Computed values

Formula	System	Functional	Remark	Substitutional formation energy referenced to bulk Sn and bulk Ru [eV]
substitutional tin on an ruthenium site in a-Ru46W28N26	averaged over sites	r2SCAN	not checked against measurements; a learned potential made the glass; only 2 sites gave a value	0.03